Within DFT-r2SCAN, an O atom (bonded to 2 In, 1 Ga and 1 Zn; 3.59 Å from the defect) at an O vacancy holding one H (charge +1; as H on metal; the missing O was bonded to 2 In and 1 Zn; nearest metals In at 2.1 Å, In at 2.1 Å, Zn at 2.3 Å, Ga at 2.9 Å and Zn at 3.1 Å) in InGaZnO4 with an amorphous structure (remark: such values missed their lab check; a learned potential made the glass; the structure isn't a minimum in HSE06) is found to have a C_Q (e²qQ/h) of ¹⁷O of -2.88 MHz and an EFG asymmetry parameter η of 0.54.